First-principles data

Task: estimate the DFT-PBEsol result for the point defect $\mathrm{Ga_{Al}}$ (14-fold site) in tetragonal Al$_8$Mn$_4$Zr (#139) (12.5% Ga).
Answer: density of states within about 0.4 eV of the Fermi level 0.677 states/eV per atom